Simulation summary

## the transition state of the gas-phase protolysis Pt(MeCp)(CH3)3 + PH3 → Pt(CH3)3(PH2) + MeCpH, singlet path; MeCpH: 1-methylcyclopentadiene
ωB97X-D3(BJ) results
bond-breaking Pt···C distance: 2.45 Å
Pt-C Mayer bond order (breaking bond): 0.64
bond-breaking H···P distance: 1.76 Å
H-P Mayer bond order (breaking bond): 0.43
interatomic distance R(Pt-P) of the incipient bond: 2.35 Å
Mayer bond order of the forming Pt-P bond: 0.75